We ran transition-state theory on optB88-vdW//r2SCAN+rVV10 on the reaction HfCl4 → HfCl3* + Cl* at a full inhibitor layer of octylphosphonic acid (bound by OctPO3H2 → PC8H18O3* + ½ H2; 5.4 per nm²), less one molecule per cell, on bare Cu(111) slab (1.48 nm² supercell, gas pressure 10 Pa) (remark: not checked against measurements; from a constrained structure, not a true saddle; the inhibitors move aside, over an unknown barrier; the reference layer relaxed to a lower form; the top may be a constrained point on the way into the layer; with estimated vibrations) and found that its lg(k/s⁻¹) for the reaction starting from the adsorbed state, 250 °C is -3.2.

We ran transition-state theory on HSE06-D3(BJ)//r2SCAN+rVV10 on the reaction [C8H17O3P]H* + Ru(EtCp)2 → [C8H17O3P]Ru(EtCp)* + EtCpH (Ru(EtCp)2 = bis(ethylcyclopentadienyl)ruthenium) at a full inhibitor layer of octylphosphonic acid (bound by OctPO3H2 + NH2* → PC8H18O3* + NH3; 4.3 per nm²) on amorphous Si3N4 film surface with NH2 and NH site densities of 4.3 and 4.3 nm⁻², respectively (1.16 nm² supercell, gas pressure 10 Pa) (remark: not checked against measurements; from a constrained structure, not a true saddle; its edge-sharing tetrahedra may be unusually reactive; one patch of a glass that a learned potential made; the slab has a lower form; with estimated vibrations) and found that its Ea(from adsorbed state, 250 °C) in the Arrhenius rate law is 7.95 eV, its lg(k/s⁻¹) for the reaction starting from the adsorbed state, 250 °C is -63.6 and its log10 of the reactive uptake coefficient at 250 °C is -77.1.

When the reaction O-[C2H6ClSi]* + Hf(NMe2)4 → O-Hf(NMe2)3* + [C2H6ClSi]NMe2 (Hf(NMe2)4 = tetrakis(dimethylamido)hafnium) at a full inhibitor layer of dichlorodimethylsilane (bound by SiMe2Cl2 + H* → SiC2H6Cl* + HCl; 3.3 per nm²), less one molecule per cell, on a-HfO2 with a surface OH coverage of 6.7 per nm² (1.19 nm² supercell, gas pressure 10 Pa) is calculated with transition-state theory on r2SCAN+rVV10 (remark: not checked against measurements; an unconfirmed saddle; one patch of a glass that a learned potential made; with estimated vibrations), the log10 of the net rate per site in s⁻¹ at 150 °C, ignoring competing reactions is -19.1, the log10 of the net rate per site in s⁻¹ at 250 °C, ignoring competing reactions is -16.7 and the log10 of the net rate per site in s⁻¹ at 350 °C, ignoring competing reactions is -15.1.

When the reaction [C4H10Si]H* + MoO2Cl2 → [C4H10Si]MoO2Cl* + HCl at a full inhibitor layer of butylsilane (bound by SiH3(nBu) → SiC4H11* + ½ H2; 5.6 per nm²) on TiN(100) (clean surface) (1.78 nm² supercell, gas pressure 10 Pa) is calculated with transition-state theory on rev-vdW-DF2//r2SCAN+rVV10 (remark: not checked against measurements; from a constrained structure, not a true saddle; the final products' energy is unknown; the reference layer relaxed to a lower form; the top may be a constrained point on the way into the layer; with estimated vibrations), the log10 of the net rate per site in s⁻¹ at 250 °C, ignoring competing reactions is -30.3, the log10 of the net rate per site in s⁻¹ at 400 °C, ignoring competing reactions is -23.7 and the log10 of the net rate per site in s⁻¹ at 550 °C, ignoring competing reactions is -19.4.

We ran optB88-vdW//r2SCAN+rVV10 on HCl adsorbed on a full inhibitor layer of acetic acid (bound by AcOH + OH* → C2H3O2* + H2O; 0.7 per nm²) on methylated a-SiO2 (SiOCH model) with 2.8 Si-CH3 and 1.4 OH per nm² (1.45 nm² surface unit cell) (remark: r2SCAN+rVV10 missed its lab check on layers' densities and losses; one patch of a glass that a learned potential made; the slab may have a lower form) and found that its ΔE_ads for the molecularly adsorbed state (negative = stable) is -0.42 eV.

When the reaction O-H* + MoO2Cl2 → O-MoO2Cl* + HCl on rutile SnO2(110) terminated by 4.7 terminal and 4.7 bridging OH groups per nm² (1.29 nm² supercell, gas pressure 10 Pa) is calculated with transition-state theory on optB88-vdW//r2SCAN+rVV10 (remark: r2SCAN+rVV10 missed its lab check on sticking probabilities; sensitive to the slab's thickness), the log10 of the net rate per site in s⁻¹ at 150 °C, ignoring competing reactions is 1.9, the log10 of the net rate per site in s⁻¹ at 250 °C, ignoring competing reactions is 1.5, the log10 of the net rate per site in s⁻¹ at 350 °C, ignoring competing reactions is 1.2 and the log10 of the net rate per site in s⁻¹ at 450 °C, ignoring competing reactions is 1.0.

When the reaction C2H5O* + H2O → EtOH + OH* at a full inhibitor layer of ethanol (bound by EtOH + OH* → C2H5O* + H2O; 5.7 per nm²) on wurtzite CoO(0001) with 5.7 bridging OH per nm² (a model of cobalt's native oxide) (1.40 nm² cell, gas at 10 Pa) is calculated with transition-state theory on rev-vdW-DF2//r2SCAN+rVV10 (remark: r2SCAN+rVV10 missed its lab check on layers' densities and losses; the reference surface relaxed to a lower form; this method nearly closes the oxide's gap), the decadic logarithm of the reverse reaction rate constant, k in s⁻¹, at 250 °C is 10.5, the Arrhenius activation energy for product desorption into the gas phase at 250 °C is 0.52 eV, the log10 k in s⁻¹ for the product desorption step at 250 °C is 12.5 and the log10 of the reactive uptake coefficient at 250 °C is -3.3.

We ran RPBE//r2SCAN+rVV10 on the reaction C4H9S* → C4H9* + S* at a full inhibitor layer of butanethiol (bound by BuSH → C4H9S* + ½ H2; 5.0 per nm²) on Mo(110), with half a layer of O in threefold hollows (2×1) (1.82 nm² cell) (remark: r2SCAN+rVV10 missed its lab check on layers' densities and losses; the products may lie far above their lowest places) and found that its reaction energy before product desorption is 1.10 eV.

When the reaction O-[C4H11Si]* + MoO2Cl2 → O-MoOCl2(O[C4H11Si])* at a full inhibitor layer of butylsilane (bound by SiH3(nBu) + H* → SiC4H11* + H2; 2.7 per nm²), less one molecule per cell, on amorphous Al2O3 with 7.2 OH per nm² (1.11 nm² cell, gas at 10 Pa) is calculated with transition-state theory on rev-vdW-DF2//r2SCAN+rVV10 (remark: not checked against measurements; an unconfirmed saddle; one patch of a glass that a learned potential made; the slab has a lower form; the top may be a constrained point on the way into the layer; with estimated vibrations), the lg(k/s⁻¹) for the reaction starting from the adsorbed state, 400 °C is 7.7.

We ran HSE06-D3(BJ)//r2SCAN+rVV10 on the reaction O-H* + hexyne → O-(hexyne·H)* (with one of the surface's O pulled off it and onto the C; hexyne = 3-hexyne) on Cu2O(100) with 5.6 bridging OH/nm² (model of native copper oxide) (1.43 nm² surface unit cell) (remark: r2SCAN+rVV10 missed its lab check on barriers; a lower path may exist) and found that its reaction barrier from the adsorbed state is 1.98 eV and its transition-state level, with the zero of energy at the separated reactants is 1.14 eV.

We ran transition-state theory on optB88-vdW//r2SCAN+rVV10 on tricarbonyl(1,3-cyclohexadiene)ruthenium adsorbed on amorphous WO3 with an OH density of 4.1 nm⁻², as a model of native W oxide (1.46 nm² supercell, gas pressure 10 Pa) (remark: not checked against measurements; one patch of a glass that a learned potential made) and found that its log10(equilibrium coverage) of the molecularly adsorbed species at 250 °C, as a fraction of sites and with reactions neglected is -6.2.

When the reaction Ru(EtCp)2 → C14H17Ru* + H* (by C-H scission; Ru(EtCp)2 = bis(ethylcyclopentadienyl)ruthenium) at a full inhibitor layer of (dimethylamino)dimethyl(3,3,3-trifluoropropyl)silane (bound by SiMe2(C2H4CF3)(NMe2) → SiC7H15NF3* + ½ H2; 1.9 per nm²) on bare Ru(0001) (1.57 nm² cell, gas at 10 Pa) is calculated with transition-state theory on rev-vdW-DF2//r2SCAN+rVV10 (remark: not checked against measurements; an unconfirmed saddle; may include the layer's own decomposition; other bonds change too; the inhibitors move aside, over an unknown barrier; the true top may be higher; with estimated vibrations), the log10 of the reactive uptake coefficient at 250 °C is 0.0.

When the reaction C5H14NSi* → CH2* + C4H12NSi* at a full inhibitor layer of (dimethylamino)trimethylsilane (bound by SiMe3(NMe2) → SiC5H14N* + ½ H2; 1.8 per nm²) on bare Pt(111) slab (1.67 nm² surface unit cell) is calculated with rev-vdW-DF2//r2SCAN+rVV10 (remark: r2SCAN+rVV10 missed its lab check on layers' densities and losses; the products may lie far above their lowest places), the reaction energy before product desorption is 0.02 eV.

When the reaction Ru(tmm)(CO)3 → Ru(tmm)(CO)2* + CO (Ru(tmm)(CO)3 = tricarbonyl(trimethylenemethane)ruthenium) at a full inhibitor layer of butylphosphonic acid (bound by BuPO3H2 + OH* → PC4H10O3* + H2O; 4.7 per nm²) on a-Ta2O5 with a surface OH coverage of 4.7 per nm² (1.27 nm² supercell, gas pressure 10 Pa) is calculated with transition-state theory on HSE06-D3(BJ)//r2SCAN+rVV10 (remark: not checked against measurements; a structure isn't fully relaxed; from a constrained structure, not a true saddle; one patch of a glass that a learned potential made; other bonds change too; the final products' energy is unknown; the inhibitors move aside, over an unknown barrier; the slab has a lower form; with estimated vibrations), the log10 of the net rate per site in s⁻¹ at 150 °C, ignoring competing reactions is -119.3, the log10 of the net rate per site in s⁻¹ at 250 °C, ignoring competing reactions is -96.7 and the log10 of the net rate per site in s⁻¹ at 350 °C, ignoring competing reactions is -81.3.

When the reaction [C4H9S]* + Ru(tmm)(CO)3 → [C4H9S]Ru(tmm)(CO)2* + CO (Ru(tmm)(CO)3 = tricarbonyl(trimethylenemethane)ruthenium) at a full inhibitor layer of butanethiol (bound by BuSH + OH* → C4H9S* + H2O; 5.8 per nm²), less one molecule per cell, on hydroxylated (0001) face of hexagonal La2O3 at an areal OH density of 10.0 nm⁻² (1.20 nm² supercell, gas pressure 10 Pa) is calculated with transition-state theory on optB88-vdW//r2SCAN+rVV10 (remark: not checked against measurements; a higher saddle may lie on the way; a spectator ligand has slipped on or left its metal; an unconfirmed saddle; other bonds change too; the slab has a lower form; the surface has many forms, and lower ones may exist; with estimated vibrations), the log10 of the net rate per site in s⁻¹ at 150 °C, ignoring competing reactions is -31.0, the log10 of the net rate per site in s⁻¹ at 250 °C, ignoring competing reactions is -25.3 and the log10 of the net rate per site in s⁻¹ at 350 °C, ignoring competing reactions is -21.5.

We ran transition-state theory on r2SCAN+rVV10 on the reaction Mo(PhEt)* + H2 → MoH(PhEt·H)* on hydroxylated monoclinic ZrO2(-111), with 4.5 bridging OH per nm², carrying the product of Mo(PhEt)2 → Mo(PhEt)* + PhEt (1.33 nm² supercell, gas pressure 10 Pa) (remark: not checked against measurements; a lower path may exist; the precursor's own reaction is doubtful) and found that its log₁₀ of the Arrhenius prefactor for the surface reaction starting from the adsorbed state, in s⁻¹, at 250 °C is 12.2.

We ran transition-state theory on optB88-vdW//r2SCAN+rVV10 on the reaction Ru(EtCp)(dmpd) → Ru(EtCp)* + dmpd* (Ru(EtCp)(dmpd) = (2,4-dimethylpentadienyl)(ethylcyclopentadienyl)ruthenium) on clean C54-TiSi2(001) (1.57 nm² supercell, gas pressure 10 Pa) (remark: r2SCAN+rVV10 missed its lab check on sticking probabilities; a higher saddle may lie on the way; its electronic state is in doubt; the adsorbed molecule has a nearly broken bond; the saddle may be that of another motion; the slab has a lower form) and found that its log10 of the net rate per site in s⁻¹ at 150 °C, ignoring competing reactions is 4.2, its log10 of the net rate per site in s⁻¹ at 250 °C, ignoring competing reactions is 4.1, its log10 of the net rate per site in s⁻¹ at 350 °C, ignoring competing reactions is 4.1 and its log10 of the net rate per site in s⁻¹ at 450 °C, ignoring competing reactions is 4.0.

We ran transition-state theory on HSE06-D3(BJ)//r2SCAN+rVV10 on the reaction Si-H* + Mo(NtBu)2(NMe2)2 → Si-Mo(NtBu)2(NMe2)* + HNMe2 (Mo(NtBu)2(NMe2)2 = bis(tert-butylimido)bis(dimethylamido)molybdenum) on Si(100)-(2×1), with one H on each dimer atom (2.36 nm² cell, gas at 10 Pa) (remark: r2SCAN+rVV10 missed its lab check on sticking probabilities; a higher saddle may lie on the way) and found that its log10 of the net rate per site in s⁻¹ at 150 °C, ignoring competing reactions is 0.1, its log10 of the net rate per site in s⁻¹ at 250 °C, ignoring competing reactions is -0.4, its log10 of the net rate per site in s⁻¹ at 350 °C, ignoring competing reactions is -0.7 and its log10 of the net rate per site in s⁻¹ at 450 °C, ignoring competing reactions is -0.9.

We ran transition-state theory on optB88-vdW//r2SCAN+rVV10 on the reaction [C6H6N]* + WF6 → F* + [C6H6N]WF5* at a full inhibitor layer of aniline (bound by aniline → C6H6N* + ½ H2; 2.7 per nm²) on bare W(110) slab (1.48 nm² supercell, gas pressure 10 Pa) (remark: not checked against measurements; from a constrained structure, not a true saddle; the adsorbed precursor is ionized, so this holds only at about one per cell; the product can fall back, so it assumes a further step that takes 1 s; with estimated vibrations) and found that its log10 of the net rate per site in s⁻¹ at 250 °C, ignoring competing reactions is -4.6, its log10 of the net rate per site in s⁻¹ at 400 °C, ignoring competing reactions is -6.4 and its log10 of the net rate per site in s⁻¹ at 550 °C, ignoring competing reactions is -7.6.

We ran optB88-vdW//r2SCAN+rVV10 on the reaction Ge-H* + aniline → Ge-NHPh* + H2 on Ge(100)-(2×1):H with one H per dimer atom (1.28 nm² surface unit cell) (remark: r2SCAN+rVV10 missed its lab check on barriers; a lower path may exist) and found that its reaction barrier from the adsorbed state is 1.96 eV and its transition-state level, with the zero of energy at the separated reactants is 1.47 eV.

We ran transition-state theory on r2SCAN+rVV10 on tetrakis(dimethylamido)hafnium adsorbed on bare cubic TaN(100), distorted (1.54 nm² cell) (remark: not checked against measurements; a structure isn't fully relaxed; includes a rearrangement of the surface; the ideal slab's distortion is peculiar to this cell) and found that its activation energy of non-dissociative desorption at 250 °C (Arrhenius) is 4.23 eV, its log10 of the frequency factor for molecular desorption in s⁻¹ at 250 °C is 23.8, its log10 of the rate coefficient for molecular desorption in s⁻¹ at 150 °C is -26.6, its log10 of the rate coefficient for molecular desorption in s⁻¹ at 250 °C is -16.9, its log10 of the rate coefficient for molecular desorption in s⁻¹ at 350 °C is -10.4 and its log10 of the rate coefficient for molecular desorption in s⁻¹ at 450 °C is -5.7.

When the reaction AlMe2(OiPr) → AlMe(OiPr)* + Me* (AlMe2(OiPr) = isopropoxodimethylaluminium) on disordered RuO2 adlayer on Ru(0001) with surface OH coverage of 3.8 per nm² (model of native RuOx on Ru) (1.57 nm² surface unit cell) is calculated with r2SCAN+rVV10 (remark: a structure isn't fully relaxed; one patch of a glass that a learned potential made; the reference surface relaxed to a lower form), the Bader charge of the reacting Ru atom at the transition state is 1.26 e, the Bader charge of the reacting O atom at the transition state is -0.90 e, the Bader charge of the reacting Al atom at the transition state is 2.48 e and the Bader charge of the reacting C atom at the transition state is -0.19 e.

We ran transition-state theory on optB88-vdW//r2SCAN+rVV10 on the reaction Ge-H* + B2H6 → Ge-B2H5* + H2 on Si0.5Ge0.5(100)-(2×1):H (1 H per dimer atom) (1.22 nm² supercell, gas pressure 10 Pa) (remark: r2SCAN+rVV10 missed its lab check on sticking probabilities; one random arrangement of the alloy; other bonds change too) and found that its Ea(from adsorbed state, 250 °C) in the Arrhenius rate law is 1.26 eV, its lg(k/s⁻¹) for the reaction starting from the adsorbed state, 250 °C is -0.1, its decadic logarithm of the reverse reaction rate constant, k in s⁻¹, at 250 °C is -1.7 and its log10 of the reactive uptake coefficient at 250 °C is -12.8.

When the reaction [C2H3O2]* + MoO2Cl2 → Cl* + [C2H3O2]MoO2Cl* at a full inhibitor layer of acetic acid (bound by AcOH + OH* → C2H3O2* + H2O; 4.1 per nm²) on amorphous MoO3 with 4.1 OH per nm² (a model of molybdenum's native oxide) (1.46 nm² cell, gas at 10 Pa) is calculated with transition-state theory on rev-vdW-DF2//r2SCAN+rVV10 (remark: not checked against measurements; a structure isn't fully relaxed; from a constrained structure, not a true saddle; one patch of a glass that a learned potential made; the reference layer relaxed to a lower form; with estimated vibrations), the Ea(from adsorbed state, 400 °C) in the Arrhenius rate law is 0.94 eV, the lg(k/s⁻¹) for the reaction starting from the adsorbed state, 400 °C is 6.2, the decadic logarithm of the reverse reaction rate constant, k in s⁻¹, at 400 °C is 5.8 and the log10 of the one-way (forward) rate per site in s⁻¹ at 400 °C, with no reverse reaction is -3.5.

We ran transition-state theory on r2SCAN+rVV10 on the reaction CoCp(CO)2 → Co(CO)2* + C5H5* (CoCp(CO)2 = dicarbonyl(cyclopentadienyl)cobalt) at a full inhibitor layer of aniline (bound by aniline → C6H6N* + ½ H2; 2.0 per nm²), less one molecule per cell, on bare Co(0001) slab (1.47 nm² supercell, gas pressure 10 Pa) (remark: not checked against measurements; from a constrained structure, not a true saddle; other bonds change too; the product can fall back, so it assumes a further step that takes 1 s; with estimated vibrations) and found that its log10 of the net rate per site in s⁻¹ at 150 °C, ignoring competing reactions is -12.1, its log10 of the net rate per site in s⁻¹ at 250 °C, ignoring competing reactions is -9.7 and its log10 of the net rate per site in s⁻¹ at 350 °C, ignoring competing reactions is -8.1.

When the reaction Hf(NMe2)4 → Hf(NMe2)3* + NMe2* (Hf(NMe2)4 = tetrakis(dimethylamido)hafnium) at a full inhibitor layer of butanethiol (bound by BuSH → C4H9S* + H*; 3.6 per nm²), less one molecule per cell, on pristine Si–Co–Si trilayer-terminated CoSi2(111) (1.10 nm² surface unit cell) is calculated with r2SCAN+rVV10 (remark: not checked against measurements), the reaction energy with the products still adsorbed, referenced to the separated reactants is 0.10 eV.

We ran transition-state theory on ωB97M-V//r2SCAN+rVV10 on the reaction Si-H* + Hf(NEtMe)4 → Si-NEtMe* + HfH(NEtMe)3 (Hf(NEtMe)4 = tetrakis(ethylmethylamido)hafnium) on hydrogen-terminated 4H-SiC(0001) surface with one H bonded to each topmost Si (1.56 nm² supercell, gas pressure 10 Pa) (remark: r2SCAN+rVV10 missed its lab check on sticking probabilities; a lower path may exist; on the hexagonally stacked one of this polytype's two terraces; with estimated vibrations) and found that its lg(k/s⁻¹) for the reaction starting from the adsorbed state, 250 °C is -15.0.